According to DFT-r2SCAN, HfB12 (space group Fm-3m) has a volume of 7.7 A^3/atom.

At the DFT-PBEsol level, KY4In2N3 (space group R-3m) shows a volume of 20.2 A^3/atom.

According to r2SCAN+rVV10, Sc4GeTe3 (space group Cmmm) has a volume of 24.2 A^3/atom.

According to r2SCANh, Ho3Ga8 (space group Immm) has a volume of 19.5 A^3/atom.

According to r2SCAN+rVV10, RbBaTaO4 (space group P4/nmm) has a volume of 16.1 A^3/atom.

According to DFT-r2SCAN, ScPt5Ge (space group I4/mmm) has a volume of 16.1 A^3/atom.

According to DFT-r2SCAN, TiRu4Si3 (space group Im-3m) has a volume of 12.7 A^3/atom.

According to DFT-r2SCAN, NbNi4Pb (space group P4/nmm) has a volume of 15.3 A^3/atom.